DFT results

With LAK on r2SCAN geometries, we obtain for GaN (hexagonal, P63mc) with 2.78% Ti occupancy on the Ga site (1.2×10²¹ cm⁻³) (neutral dopants repeated periodically, r2SCAN lattice constants of the undoped host, site symmetry m (C_s), SOC neglected) (remark: not checked against measurements; another form is close in energy, and other methods may prefer it; dopant states pin the Fermi level, so the carrier count is an estimate) a mean energy of the second-lowest majority-spin titanium d level in the conduction band above the valence band maximum of 3.85 eV, a bottom of the second-lowest majority-spin Ti d level in the conduction band above the valence band edge of 3.79 eV, a second-lowest majority-spin Ti d CB-level top, E − E_VBM of 3.89 eV, a filling of the second-lowest majority-channel Ti d resonance in the conduction band of 0.0 % and a Ti site projection of the second-lowest spin-majority Ti d-derived conduction-band state of 82 %. With r2SCAN ΔSCF on r2SCAN+rVV10 geometries, we obtain for an N atom (in C12H29N3Ta; bonded to 2 C and Ta, and to Ti of the surface) of the adsorbed product of the step Ta(NtBu)(NEt2)3 → Ta(NtBu)(NEt2)2* + NEt2* on pristine TiN(100) (at a coverage of 0.86/nm²) (remark: not checked against measurements; the product may have lower forms; the hole is probably overscreened in this small cell) a core-level N 1s binding-energy shift (relative to N bonded to 2 C and Ta in gaseous Ta(NtBu)(NEt2)3, after adding the adsorbate-free surface's work function) of -0.91 eV and a final-state (screening) part of the N 1s shift (relative to N bonded to 2 C and Ta in gaseous Ta(NtBu)(NEt2)3, after adding the adsorbate-free surface's work function) of -1.84 eV. With ωB97M-V//r2SCAN+rVV10, we obtain for the reaction Mg* + 2 F* + 2 Htfac(g) → Mg vacancy + Mg(tfac)2(g) + 2 HF(g) (tfac = trifluoroacetylacetonate) at a top Mg atom (originally bonded to 5 F) on MgF2(110) surface (simulation cell with a 1.58 nm² cross-section parallel to the surface) (remark: r2SCAN+rVV10 missed its lab check on which materials etch) an energy change of the overall reaction per etched atom of 4.21 eV. With PBEsol on r2SCAN+rVV10 geometries, we obtain for a shorted capacitor of tetragonal (P4mm) PbZr0.5Ti0.5O3 (001) between TiC(001) electrodes (17 cation planes thick, ending in PbO, ordered alloy, rock-salt TiC strained to fit the film, abrupt single-domain model) (remark: the same calculation in r2SCAN+rVV10 missed its lab check; the electrode is strained by up to 7.7%; a band edge is near the Fermi level in r2SCAN+rVV10, so carriers may spill into the film; includes any change in the interface's bonding) a Φ_n(P away from electrode) − Φ_n(P toward electrode) of 1.31 eV. Calculations on dissociative ionization of isolated PtF(2,4-pentanedionate) by electron impact, forming the PtF⁺ ion, a neutral 2,4-pentanedionate fragment and 2 electrons (acac: acetylacetonato) with ωB97M-V//ωB97X-D3(BJ) (remark: not checked against measurements; includes a large, rough spin-orbit shift; a ground state's spin is unsure) yield a thermodynamic energy threshold E_thr at 0 K of 13.47 eV. With PBEsol, we obtain for Fe migration by the interstitial mechanism in wurtzite ZnO (P63mc) (path: the lowest for long-range travel within one plane, charge +2) (remark: a rival form or path lies close; not checked against measurements) a ΔV_m (> 0 if the migration barrier rises under compression) of 3.3 Å^3. With HSE06 ΔSCF on r2SCAN geometries, we obtain for an O atom (neighbours Ga at 1.83 Å (which has 4 O), Ga at 1.87 Å (4 O), In at 2.00 Å (5 O)) in amorphous indium gallium zinc oxide with an atomic ratio of In:Ga:Zn = 2:3:1 (quenched, defect-free, sample ID 4) (remark: not checked against measurements; a learned potential made the glass) an O 1s core-level shift (CLS) from the mean O binding energy in the pristine film of 0.53 eV. With PBEsol + harmonic transition-state theory on rescaled r2SCAN geometries and vibrations, we obtain for migration of the carbon interstitial in HfB2 (P6/mmm) (highest-D direction, (001) in-plane, exposed to CH4 and H2 each at 1 bar, Henrian behavior and no compound precipitation assumed) (remark: not checked against measurements) a log₁₀[Φ/(atoms m⁻¹ s⁻¹)] at 100 °C of -73.2, a log₁₀[Φ/(atoms m⁻¹ s⁻¹)] at 400 °C of -28.2 and a log₁₀[Φ/(atoms m⁻¹ s⁻¹)] at 800 °C of -7.1. With r2SCAN, we obtain for vacancy-compensated Er-doped Pca2₁ HfO2, Er on 6.25% of cation sites and vacancies on 1.56% of O sites (ε_xx = ε_yy = 0% referred to the polar phase's (001) plane, this phase's own lowest-energy orientation, one SQS realization, Hf30Er2O63) (remark: not checked against measurements) a shortest axis of the pseudocubic unit cell of 5.044 Å, a median of the three pseudocubic lattice parameters of 5.087 Å and a longest pseudocubic lattice constant of 5.260 Å. With DD-PBE0 on HSE06 geometries, we obtain for C on O's site next to interstitial K in alpha-quartz SiO2 (P3221) (charge +1, spin 1, about C1 symmetry) a combined contribution of all carbon atoms to the net spin magnetisation of 1.71 electrons, a combined contribution of all potassium atoms to the net spin magnetisation of 0.03 electrons, a combined contribution of all oxygen atoms to the net spin magnetisation of 0.18 electrons and a combined contribution of all silicon atoms to the net spin magnetisation of 0.07 electrons. With RPBE-D3//r2SCAN+rVV10, we obtain for CF2 adsorbed on GaN(10-10) carrying a single OH on every top-layer Ga and a single H on every top-layer N (coverage 1.01 per nm², reacted: CHOF2 (with OH from the surface, on Ga)) (remark: not checked against measurements; other products may be lower) an adsorption energy with surface reaction, referenced to the gas-phase molecule (exothermic negative) of -1.89 eV. With LAK ΔSCF on r2SCAN geometries, we obtain for an O atom (neighbours In at 2.04 Å (which has 5 O), In at 2.10 Å (5 O), In at 2.10 Å (5 O); 3.03 Å from the defect) at an O vacancy (charge +2; the missing O was bonded to 4 In and 1 Zn; nearest metals Zn at 2.3 Å, In at 2.4 Å, In at 2.4 Å, In at 2.5 Å and In at 2.8 Å) in amorphous oxide of In and Zn in the atomic ratio 2:1 (remark: not checked against measurements; a learned potential made the glass; includes a lasting rearrangement of the glass; without the cell's charged background, about 0.2 eV higher per unit of positive charge) an O 1s core-level shift (CLS) from the mean O binding energy in the pristine film of -0.20 eV. With r2SCAN ΔSCF on r2SCAN+rVV10 geometries, we obtain for a Cl atom (bonded to Mo) of intact adsorbed MoCl5 on bare C54-TiSi2(001) (coverage 0.64 per nm²) (remark: not checked against measurements; the thin slab distorts; the surface is metastable, as it has a lower form; at best metastable, as a reacted form is lower) a Cl 2p3/2 BE shift, initial-state part (adsorbate-free surface WF added, reference: Cl bonded to H in gas-phase HCl) of -2.92 eV. With harmonic transition-state theory on rev-vdW-DF2, we obtain for the bond-breaking step BH3* → BH2* + hydrogen adatom on molybdenum (321) with a preadsorbed (CH3)3CN density of 3.0 nm⁻² (1.67 nm² of surface per periodic cell) (remark: this method missed its lab check on clean surfaces' barriers; the layer has a lower arrangement that the search missed; counts from the reactant's rearranged layer; the search may have missed a lower arrangement of the layer; any barrier to entering the layer is left out) a log10 of the reactive sticking probability at 300 °C, assuming no blocking by the layer of 0.0. Calculations on the band of the In-O stretch of OH bonded to In and Zn (mixed with the Al-O stretch of O bonded to Al, Ga and In; Ga-O stretch of O bonded to Al, Ga and In; 2 modes per cell) at the reacting site after the step O-H* + O-AlMe2* → (O)2AlMe* + CH4 (earlier: AlMe3 monomer binds at O-H and loses Me as CH4) on amorphous InGaZnO4 with a surface OH density of 6.9 nm⁻² (cell covering 1.2 square nanometres) with r2SCAN+rVV10 (remark: such values missed their lab check in r2SCAN+rVV10; one small patch, and a learned potential made the glass; noisy force constants; the product may have lower forms) yield a lowest harmonic frequency in the band of 464 1/cm, a harmonic vibrational frequency of the band's highest mode of 477 1/cm, a harmonic IR band position for out-of-plane polarization of 468 1/cm and a harmonic wavenumber for an electric field parallel to the surface of 473 1/cm. With r2SCAN on r2SCAN+rVV10 geometries, we obtain for a surface Hf atom (bonded to 5 O and N, and to P of the adsorbate; 1.3 Å below the adsorbate-free surface's top heavy atom) beside intact adsorbed PH3 on amine-functionalized monoclinic HfO2(001) bearing 3.8 bridging NH2 and 3.8 bridging OH groups per square nanometer (at a coverage of 0.95/nm²) (remark: the surface is metastable, as it has a lower form) a Bader effective charge of hafnium in the ground state of 2.57 e and a Bader atomic charge q(Hf) in the core-hole final state, hole charge counted of 2.68 e.